LC-ωPBE-D3(BJ)/SMD//B3LYP-D4 gives Al-O bond breaking by HF(aq) plus H$_3$O⁺(aq) in Al$_2$O$_3$ modeled as an AlF$_2$(H$_2$O)-OAl(OH)$_2$(H$_2$O) cluster (3 more waters included explicitly, 1 mol dm⁻³ etchant with its components already associated, metal first takes up the new ligand) (remark: this method missed its lab check; includes the metal's uptake of water; the metal may hold too few waters; forms with a further bridge, which can be much lower, were left out) a relative Gibbs energy of the pre-reactive complex (25 °C, separated reactants as zero) of -70.0 kJ mol⁻¹, a ΔG of TS1 for Al-F bond formation at 25 °C with respect to the separate reactants of -53.2 kJ mol⁻¹, a relative free energy of the pre-cleavage intermediate carrying a new non-aqua ligand on the metal (25 °C, sum of isolated reactants set to zero) of -97.4 kJ mol⁻¹, a Gibbs energy at 25 °C of the second transition state, where the aluminum–oxygen bond breaks, referenced to infinitely separated reactants of -56.8 kJ mol⁻¹ and a Gibbs free energy of the product complex relative to the separated reactants at 25 °C of -66.0 kJ mol⁻¹. r²SCAN ΔSCF on r²SCAN+rVV10 geometries predicts that a Cl atom (in Cl3Ti; bonded to Ti) of the adsorbed product of the step TiCl4 → TiCl3* + Cl* on clean (10$\bar{1}$0) surface of AlN (θ = 1.08 nm⁻²) (remark: its lab check passed, but had no case like this; the product may have lower forms) has a BE(Cl 2p3/2) relative to E$_{vac}$ of the surface prior to adsorption (single-line experimental calibration) of 202.96 eV.